Calculated properties

| crystal | symmetry | theory | surface energy σ [J m-2] |
|---|---|---|---|
| La₄SiO₂(101̄4) surface | R3̄m | r2SCAN+rVV10 | 0.72 |